formula, symmetry, case, theory, remark, result
Au2Ag2SnBi (100), "I4mm, no. 107", 4.1 Å film, r²SCAN+SOC, doubtful, DOS near E_F (about ±0.2 eV) 0.339 states/eV per atom
CaIrNiP2 (100), "I-4m2, no. 119", 5.9 Å film, DFT-LDA, -, DOS near E_F (about ±0.2 eV) 0.567 states/eV per atom
NiCu, I41/amd, "(001) surface, 8.7 Å film", DFT (r2SCAN), -, DOS near E_F (about ±0.2 eV) 0.932 states/eV per atom; near-E_F spin polarization -74.88 %; maximum local spin moment 0.731 μ_B
SnSiTe3, "P-31m, no. 162", -, r²SCAN+rVV10, -, DOS near E_F (about ±0.2 eV) 0.377 states/eV per atom
VNiGe (010), "P2_1/m, no. 11", 4.0 Å film, hybrid DFT (HSE06), -, DOS near E_F (about ±0.2 eV) 0.418 states/eV per atom
PdAu3Sn6 (11-20), "P3m1, no. 156", 9.0 Å film, DFT (r2SCAN), doubtful, DOS near E_F (about ±0.2 eV) 0.333 states/eV per atom
LaCuRhGe2 (100), "I-4m2, no. 119", 8.4 Å film, HSE03, -, DOS near E_F (about ±0.2 eV) 0.450 states/eV per atom
Ti3Ru2Cu, P4/mmm, "(101) surface, 8.7 Å film", HSEsol, -, DOS near E_F (about ±0.2 eV) 0.570 states/eV per atom
BaNi2Si, "P6_3/mmc, no. 194", -, OFR2, -, DOS near E_F (about ±0.2 eV) 0.743 states/eV per atom
SrNi4Sn2, -, "(101)-oriented film, about 8 Å thick, with Cu for the outermost Ni", HISS, -, DOS near E_F (about ±0.2 eV) 0.378 states/eV per atom
NbCo2Cu (110), "Fm-3m, no. 225", 10.2 Å film, vdW-DF2, -, DOS near E_F (about ±0.2 eV) 0.771 states/eV per atom
Au3Ag3Al2 (10-10), "P-62m, no. 189", 18.8 Å film, DFT (r2SCAN), -, DOS near E_F (about ±0.2 eV) 0.264 states/eV per atom